Calculated properties

crystal	space group	case	functional	remark	result
reaction SiH3CH3* → CH3* + SiH3* on Si-terminated CoSi2(111) precovered with 2.7 Me-amd per nm²	-	1.49 nm² cell, Me-amd: N,N'-dimethylacetamidinate	RPBE//rev-vdW-DF2	the layer rearranges into a lower form than its reference; the layer has a lower arrangement that the search missed; counts from the reactant's rearranged layer; the top may be too high, as its layer is in a higher form than the reactant's; the barrier may be too low, as DFT didn't follow the whole path; the reactant is unbound in this method, so this means little	ETS − EIS, with the adsorbed reactant as initial state 2.34 eV
monoclinic HfO2	P21/c	Ti on Hf's site next to interstitial N, net spin 1 μB at charge 0 and 0 μB at charge -1	HSE06	one charge is never the lowest (negative U); such energies were too low in their lab check	vertical emission energy for radiative electron capture at charge state 0 1.60 eV; vertical optical ionization energy, electron to the conduction band, initial charge state -1 4.64 eV
4H-SiC	P63mc	magnesium–arsenic complex (Mg_Si–As_Si), 4H polytype, charge +1, spin 1, on the hexagonal site of Si and the quasi-cubic site of Si, about Cs symmetry, nucleus: Si with 4 C at 1.85 to 1.88 Å, 1.85 Å from the atom with the most spin, mean of 2 alike	DD-PBE0 on HSE06 geometries	the isotropic part lacks core polarization	isotropic ²⁹Si hyperfine parameter A_iso 12.7 MHz; ²⁹Si dipolar hyperfine coupling T (A∥ = a_iso + 2T) -0.41 MHz
fluorinated β-Ga2O3(010), with 11.6 F per nm²	-	ligand transfer F* + B(CH3)3 → CH3* + BF(CH3)2, which hands CH3 to a top Ga atom (originally bonded to 3 F and 2 O), 1.37 nm² cell	rev-vdW-DF2//r2SCAN+rVV10	not checked against measurements; the surface is metastable, as it has a lower form	pre-reaction adsorption energy, negative for a bound state -0.40 eV; reaction energy from the separated reactants to the separated products -0.65 eV; ΔE from separated reactants to adsorbed products, prior to desorption -1.49 eV; ΔE_des of the gaseous product 0.83 eV
Si DB backed by three Si atoms near the Si(001)/HfSiO4 interface	-	0.6 Å into the Si from interface 1, the upper (001) face of Si against HfSiO4, total charge 0, reaction: Si• + H2S → Si-SH + H	HSE06	one path at one site in one model; a route with other bond changes is lower; the released atom ends up bonded, not free; an end point may not be fully relaxed; more than one step, with one saddle converged; not checked against measurements	reverse barrier 0.37 eV
one F atom replacing one O atom in amorphous In-Ga oxide (In:Ga atomic ratio 1:1)	-	at an O site originally bonded to Ga at 1.89 Å, Ga at 1.92 Å, In at 2.16 Å, Ga at 2.20 Å	HSE06 (relaxed in HSE06)	a learned potential made the glass; not checked against measurements; one site in one model	Fermi level, counted upwards from the conduction band minimum, at which the ion takes two electrons and parts into a neutral O vacancy and a distant ion (charge +1) 0.50 eV
reaction Ru(dmbd)(CO)3* + O* → Ru(CO)3* + CH3C(CH2)C(CH3)CH2O* on Ru(10-15)	-	dmbd: 2,3-dimethylbutadiene	optB88-vdW//rev-vdW-DF2	the same calculation in rev-vdW-DF2 missed its lab check; the barrier may be far too high, as the path may not begin at the reactant's lowest pose	Ea relative to separately adsorbed reactants 1.88 eV
amorphous In-Ga oxide (In:Ga = 1:2)	-	In atom (bonded to 6 O; to 5 O without the defect; 2.67 Å from the defect) at an O vacancy (charge 0; the missing O was bonded to 2 In and 1 Ga; nearest metals Ga at 1.6 Å, In at 1.7 Å, In at 2.7 Å, In at 2.9 Å and Ga at 3.4 Å)	HSE06 on r2SCAN geometries	such values missed their lab check, which had only other elements; a learned potential made the glass	indium-115 quadrupolar coupling C_Q -334 MHz
the reaction SiH2I2* → SiHI2* + H* on Co/Si-terminated CoSi(100) precovered with 8.5 Cl per nm²	-	1.17 nm² cell	optB88-vdW//rev-vdW-DF2	not checked against measurements; the surface itself rearranges; it may split as it lands; the layer rearranges into a higher form than its reference, and a lower one may exist	ΔE_rxn (species adsorbed separately) 1.63 eV
CHCHCHC(ads) → CCHCHC(ads) + H(ads) on the Rh(100) surface	-	-	rev-vdW-DF2	not checked against measurements	ΔE_rxn (species adsorbed separately) -0.41 eV
adsorbed CH2N on Al-terminated NiAl(100)	-	-	r2SCAN+rVV10//rev-vdW-DF2	the same calculation in rev-vdW-DF2 missed its lab check	formation energy E_f with respect to gaseous CH4, NH3 and H2 0.66 eV
amorphous In-Zn oxide (In:Zn = 1:1)	-	O atom (neighbours Zn at 1.84 Å (which has 4 O), Zn at 1.86 Å (4 O), In at 2.05 Å (5 O); 3.91 Å from the defect) at interstitial H (charge -1; as H on metal; nearest metals Zn at 1.6 Å, In at 2.0 Å, Zn at 2.4 Å, Zn at 2.7 Å and Zn at 3.1 Å)	r2SCAN	such values missed their lab check; a learned potential made the glass; usually not the lowest form at this charge; includes a lasting rearrangement of the glass	electric quadrupole coupling constant C_Q of the O-17 nucleus 4.58 MHz; EFG tensor asymmetry 0.55